LAK predicts that monoclinic ordered Sn0.25Si0.75O2 (C2/m) has a computed band gap of 4.13 eV.